{"formula": "tantalum nitride", "sg": "P-62m, No. 189", "case": "(10-11) surface, ε-phase structure, 17.1 Å slab, relaxed in the 1×1 cell, cut between atomic planes 0.53 Å apart, with N outermost on both sides, for the Ta atom 0.55 Å below the outermost atom", "xc": "r²SCAN", "remark": "r2SCAN probably overstates the clean faces' magnetism", "atomic displacement along the outward surface normal from the bulk-truncated position [Å]": -0.11, "lateral atomic relaxation from the bulk-truncated position [Å]": 0.10, "Bader charge [e]": 1.60, "nearest Ta–N separation [Å]": 1.97}